First-principles data

| crystal | method | remark | result |
|---|---|---|---|
| amorphous Si18Ge17S65 | a learned potential | - | mass density ρ_m 2.059 g/cc; number density 32.421 atoms/nm³; mean coordination number ⟨r⟩ 2.675 |
| amorphous Zr43Ti24Sc19Hf14 oxide | r2SCAN+rVV10 | a learned potential made the glass | material density 5.492 g/cc; Young's modulus E 138.684 GPa; average cation coordination number 6.260; average bond length 2.085 angstrom; E_form -3.616 eV per atom |
| amorphous Al0.5Si0.5O1.548N0.135 | r2SCAN+rVV10 | a learned potential made the glass | material density 2.708 g/cc; Young's modulus E 114.649 GPa; average cation coordination number 4.184; average bond length 1.723 angstrom; E_form -2.882 eV per atom |
| amorphous Fe63P15Ta14Nb8 | DFT-r2SCAN | a learned potential made the glass | material density 9.205 g/cc; mean coordination 12.375; average bond length 2.658 angstrom; E_form -0.109 eV per atom |
| amorphous Sn43Ga34Zn23 oxide | r2SCAN+rVV10 | a learned potential made the glass | material density 5.953 g/cc; Young's modulus E 120.026 GPa; average cation coordination number 5.128; average bond length 1.999 angstrom; E_form -1.797 eV per atom |
| amorphous Al74Hf16Lu10 oxide | r2SCAN+rVV10 | a learned potential made the glass | material density 5.117 g/cc; Young's modulus E 141.645 GPa; average cation coordination number 4.991; average bond length 1.922 angstrom; E_form -3.363 eV per atom |
| amorphous 50.4Al2O3-49.6SiO2 (mol%) | r2SCAN+rVV10 | a learned potential made the glass | material density 2.842 g/cc; Young's modulus E 114.461 GPa; average cation coordination number 4.277; average bond length 1.747 angstrom; E_form -3.102 eV per atom |
| amorphous Ge13Te52S35 | r2SCAN+rVV10 | a learned potential made the glass | material density 4.525 g/cc; Young's modulus E 18.364 GPa; mean coordination 2.363; average bond length 2.511 angstrom; E_form -0.027 eV per atom |
| amorphous 62.2Al2O3-31.9SiO2-5.9P2O5 (mol%) | r2SCAN+rVV10 | a learned potential made the glass | material density 2.971 g/cc; Young's modulus E 130.114 GPa; average cation coordination number 4.473; average bond length 1.764 angstrom; E_form -3.088 eV per atom |
| amorphous 40.7HfO2-19.8Al2O3-39.5ZrO2 (mol%) | r2SCAN+rVV10 | a learned potential made the glass | material density 6.356 g/cc; Young's modulus E 153.861 GPa; average cation coordination number 5.889; average bond length 2.038 angstrom; E_form -3.545 eV per atom |
| amorphous Ge22As14Se53Te11 | r2SCAN+rVV10 | a learned potential made the glass | material density 4.42 g/cc |
| amorphous Ge20Sb13Te67 | r2SCAN+rVV10 | a learned potential made the glass | material density 5.66 g/cc |
| amorphous Zn51Ge30W19 oxide | r2SCAN+rVV10 | a learned potential made the glass | material density 5.59 g/cc |
| amorphous Sn55Si28In17 oxide | r2SCAN+rVV10 | a learned potential made the glass | material density 5.43 g/cc |
| amorphous Si0.87Zr0.13O0.918N0.721 | r2SCAN+rVV10 | a learned potential made the glass | material density 3.042 g/cc; Young's modulus E 137.354 GPa; average cation coordination number 4.185; average bond length 1.758 angstrom; E_form -2.108 eV per atom |
| amorphous Si25Te50Se25 | r2SCAN+rVV10 | a learned potential made the glass | material density 4.36 g/cc |